Relaxed structures from a DFT study of interstitial N at the Si core of the basal 90° Shockley partial in SiC (P63mc)

They can include metastable forms and reference structures, such as a clean host or a free molecule. Learned potentials proposed many of the starting structures, and made any amorphous part.

The defect in the dipole's cell (C448NSi448, charge +1), relaxed in r2SCAN:
897
Lattice="19.5304 -20.1947 -1.4829 17.7455 20.1947 1.5496 0 0 12.3107" pbc="T T T"
C 7.009 -2.978 -0.084
Si 5.33 -2.253 -0.101
C 19.105 -17.97 -0.02
Si 20.904 -17.346 -0.026
C 20.985 -15.452 -0.004
C 15.693 -15.421 -0.002
Si 17.468 -14.798 0.001
Si 22.778 -14.829 0
C 17.501 -12.906 0.018
C 22.815 -12.924 0.025
Si 15.74 -12.271 0.02
Si 21.043 -12.288 0.024
Si 26.39 -12.32 0.047
C 10.43 -10.411 0.024
C 15.738 -10.393 0.035
C 21.052 -10.393 0.04
Si 13.965 -9.773 0.035
Si 19.273 -9.76 0.042
Si 24.619 -9.755 0.05
C 8.648 -7.949 0.003
Si 10.42 -7.353 0.036
C 31.811 -5.32 0.04
Si 6.933 -4.851 -0.033
C 33.734 -2.813 0.011
Si 31.969 -2.153 0.007
C 26.399 -10.402 0.053
C 13.942 -7.896 0.051
C 19.25 -7.864 0.058
C 24.615 -7.838 0.063
C 29.973 -7.831 0.058
Si 15.697 -7.256 0.059
Si 21.022 -7.235 0.063
Si 26.399 -7.19 0.067
C 10.412 -5.505 0.061
C 15.645 -5.373 0.081
C 20.969 -5.341 0.08
C 26.386 -5.268 0.084
Si 12.138 -4.816 0.082
Si 17.392 -4.728 0.084
Si 22.738 -4.701 0.086
Si 28.195 -4.607 0.061
C 12.083 -2.932 0.129
C 17.278 -2.835 0.104
C 22.629 -2.804 0.106
C 28.194 -2.664 0.052
Si 15.481 -2.218 0.117
Si 20.799 -2.194 0.102
C 15.258 -0.333 0.143
C 20.595 -0.308 0.114
Si 18.779 0.322 0.113
Si 24.178 0.384 0.129
Si 10.319 -2.406 0.155
Si 26.279 -2.149 0.169
Si 13.428 0.279 0.193
C 26.092 -0.291 0.393
C 9.896 -0.573 0.451
C 8.308 -0.558 1.101
Si 7.889 -2.391 1.442
C 2.925 -0.319 1.421
C 29.649 -0.208 1.426
Si 4.756 0.292 1.37
C 4.937 2.182 1.434
Si 6.778 2.766 1.44
Si 18.249 -17.331 1.521
C 23.658 -15.474 1.535
C 18.33 -15.44 1.537
Si 14.84 -14.769 1.539
Si 20.113 -14.812 1.538
Si 7.766 -7.347 1.536
C 7.778 -5.493 1.52
C 4.433 -2.875 1.45
Si 2.709 -2.214 1.457
Si 34.669 -2.187 1.545
Si 29.218 -2.078 1.549
C 34.884 -0.292 1.522
Si 36.686 0.333 1.52
Si 31.436 0.386 1.492
C 31.592 2.278 1.526
Si 33.368 2.887 1.532
Si 28.179 3.024 1.545
C 6.821 4.674 1.496
C 28.185 4.871 1.549
Si 10.431 10.432 1.547
C 15.798 12.31 1.535
C 21.099 12.283 1.534
Si 17.583 12.932 1.531
Si 22.871 12.889 1.534
Si 12.241 12.97 1.536
C 17.641 14.825 1.512
C 22.907 14.764 1.512
Si 14.098 15.483 1.515
Si 19.432 15.452 1.504
C 19.55 17.349 1.475
Si 17.806 17.995 1.48
C 14.86 -12.889 1.556
C 20.152 -12.914 1.559
C 25.489 -12.949 1.579
Si 13.096 -12.265 1.556
Si 18.386 -12.282 1.56
Si 23.713 -12.3 1.569
C 13.09 -10.401 1.569
C 18.389 -10.393 1.577
C 23.725 -10.394 1.584
Si 11.315 -9.801 1.566
Si 16.615 -9.762 1.578
Si 21.942 -9.76 1.584
Si 27.292 -9.757 1.596
C 11.302 -7.941 1.576
C 16.588 -7.873 1.595
C 21.926 -7.857 1.599
C 27.297 -7.829 1.603
Si 13.054 -7.294 1.591
Si 18.352 -7.243 1.6
Si 23.703 -7.223 1.604
Si 29.082 -7.186 1.601
C 13.019 -5.421 1.617
C 18.295 -5.356 1.619
C 23.661 -5.326 1.62
C 29.099 -5.257 1.598
Si 9.541 -4.915 1.601
Si 14.752 -4.75 1.625
Si 20.053 -4.718 1.621
Si 25.441 -4.677 1.636
Si 30.928 -4.671 1.581
C 19.936 -2.824 1.637
C 31.005 -2.767 1.56
Si 18.126 -2.204 1.642
Si 23.505 -2.175 1.645
Si 21.459 0.335 1.637
C 10.512 2.085 1.647
C 15.944 2.202 1.64
C 21.269 2.225 1.618
C 26.452 2.364 1.616
Si 12.305 2.768 1.643
Si 17.705 2.837 1.625
Si 23.005 2.873 1.611
C 12.239 4.671 1.601
C 17.619 4.726 1.599
C 22.933 4.755 1.587
Si 8.628 5.284 1.561
Si 14.022 5.331 1.598
Si 19.382 5.365 1.592
Si 24.674 5.425 1.57
Si 29.954 5.459 1.551
C 8.637 7.216 1.556
C 13.994 7.239 1.576
C 19.342 7.257 1.573
C 24.649 7.295 1.564
C 29.957 7.326 1.565
Si 12.206 7.862 1.569
Si 17.56 7.88 1.572
Si 22.873 7.894 1.568
Si 28.184 7.93 1.565
C 12.208 9.776 1.553
C 17.551 9.771 1.555
C 22.859 9.765 1.557
Si 15.776 10.407 1.552
Si 21.09 10.397 1.552
Si 26.398 10.384 1.562
C 9.556 -3.086 1.665
C 14.651 -2.858 1.654
C 25.348 -2.79 1.675
Si 12.867 -2.259 1.677
C 17.926 -0.318 1.651
C 23.303 -0.285 1.65
Si 16.109 0.309 1.671
C 12.578 -0.377 1.758
Si 10.705 0.186 1.89
Si 26.655 0.536 1.99
Si 7.491 0.206 2.749
C 5.617 -0.36 2.88
Si 28.848 0.554 2.906
Si 6.933 -4.851 3.045
C 7.009 -2.978 2.994
Si 5.331 -2.253 2.977
C 32.245 -0.265 3.036
Si 2.07 0.321 2.971
C 7.686 2.104 2.969
C 2.24 2.212 2.991
Si 4.056 2.824 2.982
Si 5.931 5.329 3.036
C 20.286 14.808 3.048
Si 22.068 15.423 3.042
Si 16.777 15.464 3.049
C 16.892 17.362 3.026
C 19.101 -17.97 3.058
Si 20.902 -17.347 3.052
C 20.984 -15.453 3.074
C 15.692 -15.421 3.075
Si 17.467 -14.799 3.078
Si 22.778 -14.83 3.078
C 17.501 -12.906 3.096
C 22.815 -12.925 3.103
Si 15.74 -12.271 3.097
Si 21.043 -12.289 3.102
Si 26.39 -12.321 3.125
C 10.43 -10.412 3.101
C 15.737 -10.393 3.113
C 21.052 -10.394 3.119
C 26.399 -10.403 3.132
Si 13.965 -9.774 3.112
Si 19.273 -9.761 3.119
Si 24.619 -9.757 3.128
C 8.648 -7.949 3.08
C 13.941 -7.897 3.128
C 19.249 -7.865 3.136
C 24.614 -7.84 3.141
C 29.974 -7.834 3.139
Si 10.42 -7.353 3.114
Si 15.696 -7.256 3.137
Si 21.021 -7.236 3.14
Si 26.4 -7.195 3.146
C 10.412 -5.505 3.138
C 31.813 -5.321 3.122
Si 28.178 -4.594 3.129
C 33.734 -2.813 3.09
C 28.166 -2.611 3.11
Si 31.97 -2.155 3.086
Si 34.04 0.35 3.057
C 34.208 2.241 3.069
C 29.025 2.404 3.068
Si 9.546 2.691 3.139
Si 25.572 2.976 3.139
Si 30.78 2.955 3.069
C 9.529 4.624 3.118
C 14.938 4.71 3.141
C 20.282 4.735 3.132
C 25.552 4.832 3.116
C 30.819 4.824 3.085
Si 11.322 5.294 3.131
Si 16.711 5.353 3.134
Si 22.035 5.382 3.123
Si 27.305 5.474 3.091
C 11.313 7.218 3.11
C 16.673 7.252 3.114
C 22 7.266 3.109
C 27.298 7.331 3.101
Si 9.532 7.86 3.096
Si 14.886 7.872 3.111
Si 20.222 7.884 3.109
Si 25.522 7.915 3.103
C 9.538 9.783 3.087
C 14.883 9.772 3.094
C 20.209 9.767 3.094
C 25.512 9.774 3.1
Si 13.105 10.414 3.09
Si 18.438 10.404 3.091
Si 23.738 10.388 3.093
C 13.126 12.327 3.077
C 18.456 12.3 3.073
C 23.739 12.26 3.077
Si 14.919 12.943 3.072
Si 20.233 12.919 3.069
C 14.973 14.84 3.056
C 15.644 -5.373 3.159
C 20.967 -5.343 3.157
C 26.384 -5.276 3.162
Si 12.138 -4.816 3.16
Si 17.391 -4.728 3.161
Si 22.735 -4.703 3.16
C 12.084 -2.932 3.206
C 17.278 -2.835 3.18
C 22.621 -2.804 3.177
Si 10.319 -2.406 3.233
Si 15.481 -2.218 3.193
Si 20.795 -2.192 3.174
Si 26.218 -2.103 3.208
C 15.257 -0.333 3.218
C 20.597 -0.306 3.173
Si 18.778 0.323 3.18
Si 24.047 0.363 3.239
C 13.248 2.171 3.194
C 18.614 2.214 3.164
C 23.874 2.255 3.163
Si 15.021 2.818 3.174
Si 20.364 2.85 3.153
Si 13.428 0.279 3.269
C 25.815 -0.248 3.396
C 9.897 -0.573 3.529
C 8.309 -0.558 4.179
Si 4.758 0.292 4.448
C 4.434 -2.875 4.528
Si 7.889 -2.391 4.519
Si 2.71 -2.214 4.535
C 2.928 -0.319 4.5
C 29.626 -0.2 4.466
C 4.938 2.182 4.512
Si 6.779 2.765 4.518
C 17.999 19.892 4.543
Si 18.245 -17.332 4.599
C 23.657 -15.474 4.613
C 18.329 -15.441 4.614
Si 14.838 -14.769 4.616
Si 20.112 -14.813 4.616
C 14.859 -12.889 4.634
C 20.152 -12.914 4.637
Si 13.095 -12.264 4.633
Si 18.386 -12.282 4.638
Si 23.713 -12.3 4.647
C 13.089 -10.401 4.647
Si 11.315 -9.801 4.643
Si 7.766 -7.347 4.613
C 7.779 -5.493 4.598
C 30.99 -2.763 4.633
Si 34.661 -2.185 4.625
Si 29.203 -2.062 4.614
C 34.86 -0.29 4.608
Si 36.675 0.334 4.602
Si 31.409 0.39 4.553
C 31.592 2.278 4.6
Si 33.366 2.886 4.608
Si 28.173 3.037 4.607
C 6.821 4.674 4.574
C 28.182 4.878 4.623
Si 8.628 5.284 4.639
Si 29.954 5.461 4.625
C 8.637 7.216 4.634
C 19.342 7.258 4.65
C 24.646 7.302 4.645
C 29.957 7.327 4.642
Si 12.206 7.861 4.647
Si 17.559 7.88 4.649
Si 22.87 7.897 4.645
Si 28.183 7.928 4.641
C 12.208 9.775 4.632
C 17.551 9.771 4.633
C 22.857 9.767 4.634
Si 10.431 10.43 4.626
Si 15.776 10.407 4.63
Si 21.088 10.398 4.63
Si 26.398 10.385 4.638
C 15.798 12.31 4.614
C 21.099 12.284 4.612
Si 17.583 12.932 4.609
Si 22.87 12.889 4.611
Si 12.242 12.969 4.616
C 17.641 14.825 4.591
C 22.907 14.765 4.589
Si 14.099 15.482 4.594
Si 19.432 15.452 4.583
C 19.55 17.35 4.554
Si 17.806 17.995 4.561
C 25.489 -12.949 4.657
C 18.389 -10.393 4.655
C 23.725 -10.395 4.662
Si 16.615 -9.761 4.655
Si 21.942 -9.76 4.661
Si 27.292 -9.757 4.674
C 11.302 -7.941 4.653
C 16.588 -7.873 4.673
C 21.925 -7.856 4.677
C 27.296 -7.83 4.682
Si 13.054 -7.294 4.669
Si 18.351 -7.243 4.678
Si 23.703 -7.221 4.681
Si 29.079 -7.182 4.675
C 13.019 -5.421 4.695
C 18.294 -5.355 4.696
C 23.66 -5.321 4.697
C 29.09 -5.243 4.669
Si 9.541 -4.915 4.678
Si 14.752 -4.75 4.702
Si 20.052 -4.717 4.698
Si 25.439 -4.67 4.703
Si 30.921 -4.666 4.656
C 9.557 -3.086 4.743
C 14.653 -2.858 4.732
C 19.934 -2.822 4.712
C 25.339 -2.773 4.733
Si 18.124 -2.202 4.717
Si 23.476 -2.173 4.722
C 17.923 -0.316 4.722
C 23.193 -0.29 4.748
Si 16.107 0.309 4.745
Si 21.4 0.337 4.726
C 10.512 2.085 4.725
C 15.941 2.202 4.716
C 21.25 2.228 4.701
C 26.435 2.394 4.678
Si 12.306 2.768 4.721
Si 17.703 2.838 4.701
Si 22.983 2.881 4.688
C 12.24 4.671 4.679
C 17.618 4.726 4.676
C 22.924 4.762 4.667
Si 14.023 5.33 4.675
Si 19.381 5.366 4.667
Si 24.665 5.435 4.651
C 13.994 7.238 4.653
Si 12.868 -2.259 4.755
C 12.58 -0.377 4.836
Si 26.613 0.549 4.903
Si 10.706 0.186 4.968
Si 7.492 0.206 5.827
Si 28.789 0.567 5.915
C 5.618 -0.36 5.958
Si 2.07 0.32 6.048
C 7.686 2.104 6.047
C 19.1 -17.97 6.135
Si 20.901 -17.346 6.129
Si 6.933 -4.851 6.122
C 7.01 -2.978 6.071
Si 5.331 -2.253 6.054
C 32.178 -0.255 6.13
Si 34.011 0.355 6.143
C 2.239 2.212 6.069
C 34.201 2.242 6.148
C 29.014 2.402 6.127
Si 4.056 2.824 6.059
Si 30.774 2.956 6.136
Si 5.931 5.329 6.114
Si 20.233 12.92 6.147
C 14.972 14.843 6.137
C 20.287 14.808 6.126
Si 22.068 15.423 6.12
Si 16.775 15.466 6.128
C 16.887 17.365 6.106
C 20.984 -15.453 6.151
C 15.69 -15.419 6.153
Si 17.467 -14.798 6.155
Si 22.777 -14.83 6.156
C 17.501 -12.906 6.173
C 22.815 -12.924 6.181
Si 15.741 -12.269 6.174
Si 21.043 -12.289 6.179
Si 26.389 -12.32 6.203
C 10.43 -10.41 6.178
C 15.738 -10.391 6.19
C 21.052 -10.394 6.196
C 26.399 -10.402 6.21
Si 13.965 -9.773 6.189
Si 19.273 -9.761 6.197
Si 24.619 -9.756 6.205
C 8.648 -7.949 6.158
C 13.942 -7.896 6.206
C 19.249 -7.864 6.214
C 24.613 -7.838 6.218
C 29.971 -7.827 6.216
Si 10.42 -7.353 6.191
Si 15.697 -7.255 6.214
Si 21.02 -7.235 6.218
Si 26.398 -7.192 6.222
C 10.412 -5.505 6.216
C 15.645 -5.372 6.237
C 20.965 -5.342 6.235
C 26.379 -5.271 6.234
C 31.804 -5.312 6.201
Si 12.139 -4.816 6.237
Si 17.392 -4.726 6.239
Si 22.732 -4.704 6.239
Si 28.172 -4.59 6.203
C 33.716 -2.804 6.169
C 28.15 -2.609 6.18
Si 31.944 -2.149 6.166
C 18.604 2.215 6.244
C 23.867 2.263 6.236
Si 9.546 2.691 6.216
Si 20.351 2.855 6.233
Si 25.568 2.982 6.194
C 9.53 4.624 6.196
C 14.939 4.709 6.22
C 20.276 4.739 6.211
C 25.549 4.834 6.196
C 30.814 4.824 6.161
Si 11.322 5.294 6.209
Si 16.712 5.353 6.212
Si 22.027 5.388 6.201
Si 27.305 5.475 6.169
C 11.313 7.218 6.188
C 16.674 7.252 6.192
C 21.997 7.27 6.187
C 27.297 7.331 6.179
Si 9.532 7.86 6.174
Si 14.886 7.872 6.189
Si 20.219 7.886 6.186
Si 25.521 7.922 6.18
C 9.538 9.783 6.165
C 14.883 9.772 6.172
C 20.207 9.768 6.172
C 25.512 9.778 6.177
Si 13.105 10.415 6.169
Si 18.437 10.405 6.168
Si 23.737 10.39 6.171
C 13.125 12.329 6.158
C 18.456 12.3 6.151
C 23.739 12.261 6.155
Si 14.919 12.944 6.152
C 12.084 -2.932 6.284
C 17.28 -2.833 6.259
C 22.612 -2.807 6.258
Si 10.32 -2.406 6.31
Si 15.482 -2.217 6.272
Si 20.783 -2.19 6.254
Si 26.208 -2.119 6.262
C 15.26 -0.332 6.297
C 20.555 -0.306 6.259
C 25.788 -0.25 6.342
Si 13.43 0.279 6.347
Si 18.758 0.323 6.262
Si 23.98 0.373 6.288
C 13.249 2.171 6.272
Si 15.022 2.818 6.253
C 9.897 -0.573 6.607
C 8.309 -0.558 7.256
Si 4.758 0.292 7.525
C 4.434 -2.875 7.606
Si 7.889 -2.391 7.597
Si 2.71 -2.214 7.612
C 2.928 -0.319 7.576
C 29.402 -0.155 7.592
Si 31.345 0.42 7.648
C 4.938 2.182 7.589
Si 6.779 2.765 7.595
C 19.549 17.35 7.632
Si 17.805 17.996 7.638
C 18 19.892 7.618
Si 18.246 -17.331 7.676
C 23.657 -15.474 7.69
C 18.329 -15.44 7.692
Si 14.847 -14.76 7.696
Si 20.113 -14.812 7.694
C 14.863 -12.883 7.711
C 20.152 -12.914 7.714
C 25.488 -12.949 7.734
Si 13.097 -12.262 7.711
Si 18.386 -12.281 7.716
Si 23.713 -12.299 7.725
C 13.09 -10.399 7.724
C 18.389 -10.393 7.732
C 23.725 -10.393 7.74
Si 11.315 -9.8 7.721
Si 16.615 -9.761 7.733
Si 21.942 -9.759 7.739
C 11.302 -7.941 7.731
Si 7.766 -7.347 7.691
Si 13.054 -7.293 7.747
C 7.779 -5.493 7.676
C 29.083 -5.235 7.747
Si 30.909 -4.652 7.734
C 30.959 -2.734 7.712
Si 34.658 -2.183 7.7
Si 29.149 -2.053 7.707
C 34.863 -0.289 7.674
Si 36.676 0.334 7.674
C 31.579 2.291 7.678
C 26.451 2.364 7.742
Si 33.364 2.889 7.686
Si 28.201 3.024 7.685
C 6.821 4.674 7.651
C 22.92 4.768 7.742
C 28.18 4.867 7.702
Si 8.628 5.284 7.717
Si 19.38 5.367 7.749
Si 24.656 5.452 7.723
Si 29.956 5.461 7.704
C 8.637 7.216 7.712
C 13.994 7.239 7.731
C 19.342 7.258 7.729
C 24.642 7.313 7.719
C 29.955 7.326 7.719
Si 12.205 7.862 7.725
Si 17.559 7.88 7.728
Si 22.867 7.902 7.723
Si 28.183 7.931 7.718
C 12.207 9.777 7.709
C 17.551 9.771 7.711
C 22.856 9.77 7.712
Si 10.43 10.433 7.704
Si 15.776 10.408 7.708
Si 21.087 10.4 7.707
Si 26.398 10.385 7.717
C 15.799 12.311 7.692
C 21.099 12.285 7.689
Si 17.583 12.932 7.687
Si 22.87 12.889 7.689
Si 12.239 12.974 7.694
C 17.641 14.826 7.669
C 22.907 14.764 7.667
Si 14.092 15.488 7.672
Si 19.433 15.453 7.661
Si 27.291 -9.754 7.752
C 16.588 -7.872 7.751
C 21.926 -7.855 7.754
C 27.294 -7.824 7.759
Si 18.352 -7.242 7.756
Si 23.703 -7.219 7.759
Si 29.077 -7.177 7.753
C 13.019 -5.421 7.772
C 18.295 -5.354 7.775
C 23.66 -5.319 7.775
Si 9.541 -4.915 7.756
Si 14.752 -4.75 7.78
Si 20.053 -4.715 7.779
Si 25.438 -4.667 7.777
C 9.557 -3.086 7.82
C 14.653 -2.857 7.81
C 19.936 -2.82 7.797
C 25.337 -2.768 7.8
Si 12.868 -2.258 7.832
Si 18.125 -2.201 7.8
Si 23.469 -2.168 7.797
C 17.923 -0.315 7.812
C 23.163 -0.284 7.81
Si 16.107 0.31 7.829
Si 21.382 0.338 7.798
Si 26.389 0.547 7.837
C 10.512 2.085 7.803
C 15.941 2.202 7.797
C 21.243 2.231 7.774
Si 12.306 2.768 7.799
Si 17.702 2.838 7.783
Si 22.973 2.889 7.764
C 12.24 4.671 7.757
C 17.618 4.726 7.756
Si 14.023 5.331 7.753
C 12.58 -0.376 7.914
Si 10.706 0.186 8.045
Si 7.492 0.206 8.904
C 5.618 -0.36 9.035
C 7.01 -2.979 9.149
Si 5.331 -2.253 9.132
Si 2.07 0.321 9.124
C 7.686 2.104 9.124
C 2.239 2.212 9.145
Si 4.056 2.824 9.137
C 19.102 -17.969 9.211
Si 20.902 -17.346 9.206
C 20.984 -15.452 9.229
C 15.695 -15.417 9.232
Si 17.469 -14.796 9.235
Si 22.778 -14.829 9.233
C 8.648 -7.949 9.236
Si 6.933 -4.851 9.2
C 33.718 -2.804 9.243
Si 31.946 -2.146 9.24
C 32.194 -0.252 9.178
Si 34.019 0.356 9.203
Si 28.86 0.624 9.227
C 34.201 2.244 9.224
C 29.053 2.455 9.223
Si 30.801 2.982 9.227
C 30.827 4.842 9.243
Si 5.931 5.329 9.192
Si 27.308 5.48 9.246
C 9.537 9.785 9.242
C 14.883 9.772 9.25
C 20.208 9.768 9.25
Si 13.105 10.415 9.246
Si 18.438 10.405 9.246
Si 23.738 10.389 9.249
C 13.125 12.33 9.233
C 18.457 12.3 9.228
C 23.739 12.261 9.233
Si 14.918 12.946 9.228
Si 20.233 12.92 9.225
C 14.97 14.845 9.212
C 20.287 14.808 9.204
Si 22.069 15.423 9.198
Si 16.774 15.467 9.204
C 16.885 17.366 9.182
C 17.502 -12.905 9.252
C 22.815 -12.924 9.258
Si 15.741 -12.269 9.254
Si 21.043 -12.288 9.257
Si 26.389 -12.32 9.28
C 10.43 -10.41 9.256
C 15.738 -10.392 9.269
C 21.052 -10.392 9.274
C 26.399 -10.401 9.287
Si 13.965 -9.773 9.268
Si 19.273 -9.76 9.275
Si 24.619 -9.754 9.283
C 13.942 -7.896 9.284
C 19.251 -7.863 9.292
C 24.614 -7.835 9.296
C 29.972 -7.829 9.29
Si 10.42 -7.353 9.269
Si 15.697 -7.256 9.292
Si 21.022 -7.233 9.296
Si 26.398 -7.187 9.301
C 10.412 -5.505 9.293
C 15.645 -5.373 9.315
C 20.97 -5.339 9.314
C 26.379 -5.26 9.313
C 31.805 -5.311 9.27
Si 12.138 -4.816 9.315
Si 17.392 -4.727 9.318
Si 22.738 -4.698 9.321
Si 28.173 -4.586 9.291
C 17.279 -2.834 9.338
C 22.627 -2.798 9.345
C 28.149 -2.594 9.277
Si 20.794 -2.188 9.339
Si 26.208 -2.111 9.337
C 25.709 -0.264 9.305
Si 23.963 0.374 9.346
C 18.61 2.215 9.325
C 23.866 2.27 9.298
Si 9.546 2.691 9.294
Si 15.021 2.818 9.332
Si 20.358 2.853 9.316
Si 25.555 3.023 9.267
C 9.53 4.624 9.274
C 14.939 4.71 9.298
C 20.28 4.738 9.291
C 25.545 4.859 9.25
Si 11.322 5.294 9.286
Si 16.711 5.354 9.291
Si 22.032 5.386 9.283
C 11.312 7.218 9.265
C 16.673 7.252 9.27
C 21.999 7.269 9.266
C 27.299 7.334 9.255
Si 9.532 7.861 9.251
Si 14.886 7.872 9.267
Si 20.22 7.885 9.266
Si 25.522 7.918 9.26
C 25.512 9.776 9.256
C 12.084 -2.932 9.362
Si 10.319 -2.406 9.388
Si 15.482 -2.218 9.351
C 15.258 -0.333 9.378
C 20.583 -0.302 9.356
Si 13.429 0.279 9.426
Si 18.771 0.323 9.351
C 13.248 2.171 9.35
C 9.897 -0.573 9.684
C 8.309 -0.558 10.334
Si 26.813 0.689 10.361
Si 4.757 0.292 10.603
C 4.434 -2.875 10.683
Si 7.889 -2.391 10.674
Si 2.71 -2.214 10.689
C 2.927 -0.319 10.653
C 34.866 -0.289 10.744
C 29.661 -0.178 10.71
Si 36.678 0.334 10.747
Si 31.437 0.401 10.739
C 4.938 2.182 10.667
Si 6.779 2.766 10.673
C 6.821 4.674 10.729
C 17.641 14.826 10.745
C 22.907 14.764 10.745
Si 14.092 15.488 10.747
Si 19.433 15.452 10.738
C 19.549 17.35 10.708
Si 17.806 17.996 10.714
C 18 19.892 10.691
Si 18.251 -17.331 10.755
C 23.658 -15.473 10.768
C 18.332 -15.44 10.77
Si 14.839 -14.771 10.774
Si 20.114 -14.812 10.772
C 14.859 -12.89 10.789
C 20.153 -12.914 10.792
C 25.489 -12.949 10.812
Si 13.097 -12.262 10.791
Si 18.386 -12.281 10.794
Si 23.713 -12.299 10.802
C 13.09 -10.399 10.803
C 18.389 -10.392 10.81
C 23.725 -10.393 10.817
Si 11.315 -9.8 10.799
Si 16.615 -9.761 10.811
Si 21.943 -9.758 10.817
Si 27.292 -9.755 10.829
C 11.302 -7.941 10.809
C 16.589 -7.872 10.828
C 21.929 -7.852 10.832
C 27.296 -7.826 10.836
Si 7.766 -7.348 10.769
Si 13.054 -7.294 10.825
Si 18.352 -7.242 10.833
Si 23.708 -7.215 10.838
Si 29.08 -7.182 10.828
C 7.778 -5.493 10.753
C 29.093 -5.249 10.822
Si 9.541 -4.915 10.834
Si 30.921 -4.663 10.812
C 30.988 -2.758 10.79
Si 34.662 -2.184 10.775
Si 29.196 -2.052 10.801
C 31.597 2.289 10.764
C 26.447 2.435 10.752
Si 22.996 2.88 10.849
Si 33.372 2.892 10.77
Si 28.196 3.064 10.769
C 12.239 4.671 10.834
C 17.619 4.726 10.834
C 22.931 4.76 10.823
C 28.191 4.895 10.786
Si 8.628 5.284 10.794
Si 14.022 5.331 10.831
Si 19.382 5.366 10.827
Si 24.671 5.431 10.813
Si 29.962 5.471 10.785
C 8.637 7.216 10.789
C 13.994 7.239 10.809
C 19.342 7.258 10.807
C 24.649 7.299 10.802
C 29.96 7.333 10.798
Si 12.205 7.862 10.802
Si 17.56 7.88 10.806
Si 22.872 7.896 10.803
Si 28.184 7.93 10.798
C 12.207 9.776 10.786
C 17.551 9.771 10.788
C 22.858 9.766 10.79
Si 10.43 10.433 10.78
Si 15.776 10.408 10.785
Si 21.089 10.398 10.785
Si 26.398 10.385 10.795
C 15.799 12.311 10.768
C 21.1 12.284 10.767
Si 17.583 12.932 10.764
Si 22.871 12.889 10.767
Si 12.239 12.975 10.768
C 13.019 -5.421 10.85
C 18.296 -5.355 10.852
C 23.67 -5.31 10.854
Si 14.752 -4.75 10.858
Si 20.054 -4.716 10.856
Si 25.45 -4.651 10.865
C 9.556 -3.086 10.898
C 14.652 -2.858 10.887
C 19.937 -2.822 10.874
C 25.372 -2.731 10.903
Si 12.867 -2.259 10.91
Si 18.126 -2.202 10.878
Si 23.501 -2.162 10.888
C 17.926 -0.317 10.891
C 23.262 -0.277 10.924
Si 16.109 0.309 10.907
Si 21.435 0.339 10.898
C 10.512 2.085 10.88
C 15.943 2.202 10.875
C 21.263 2.229 10.857
Si 12.306 2.768 10.877
Si 17.704 2.838 10.861
C 12.579 -0.377 10.992
Si 10.705 0.186 11.123
N 27.264 0.024 11.838
Si 7.491 0.206 11.982
C 5.617 -0.36 12.113
Si 2.07 0.321 12.201
Si 28.888 0.52 12.226
C 7.685 2.104 12.202
C 2.24 2.212 12.223
Si 4.056 2.824 12.214
C 32.256 -0.262 12.274
Si 34.047 0.351 12.292
C 34.211 2.242 12.304
C 29.005 2.381 12.302
Si 30.772 2.95 12.306
C 25.568 4.808 12.344
C 30.815 4.821 12.32
Si 5.931 5.329 12.269
Si 27.309 5.477 12.331
C 11.312 7.218 12.343
C 16.673 7.252 12.347
C 22 7.266 12.343
C 27.299 7.333 12.336
Si 9.532 7.861 12.329
Si 14.886 7.872 12.345
Si 20.222 7.884 12.343
Si 25.524 7.918 12.338
C 9.538 9.785 12.319
C 14.883 9.772 12.327
C 20.209 9.767 12.327
C 25.512 9.775 12.334
Si 13.105 10.415 12.322
Si 18.439 10.404 12.324
Si 23.738 10.388 12.327
C 13.125 12.329 12.308
C 18.457 12.3 12.306
C 23.739 12.26 12.311
Si 14.918 12.945 12.304
Si 20.233 12.919 12.302
C 14.971 14.843 12.287
C 20.287 14.808 12.281
Si 22.068 15.423 12.275
Si 16.775 15.466 12.281
C 16.887 17.365 12.258
C 13.248 2.171 12.428
C 18.615 2.214 12.401
C 23.899 2.258 12.382
Si 9.546 2.691 12.371
Si 15.022 2.818 12.409
Si 20.366 2.851 12.392
Si 25.607 2.934 12.358
C 9.529 4.624 12.351
C 14.939 4.71 12.375
C 20.283 4.736 12.368
Si 11.322 5.295 12.364
Si 16.711 5.354 12.368
Si 22.036 5.382 12.36
C 18 19.892 13.768
